Computed values

r2SCAN+rVV10 run on Mg substituting for Al at the coincidence interface of Al-terminated θ-CuAl2(001) with two sheets of graphene, one solute atom per 1.08 nm², matched at 3:20 surface cells, rotated by 15°, graphene strained by 3.5% and -0.4% (remark: not checked against measurements; an idealized interface, with no sites tried inside the graphene) finished: free-surface segregation energy from a substitutional site in bulk CuAl2 (negative if bound) (solute on the graphene fracture surface) = 2.36 eV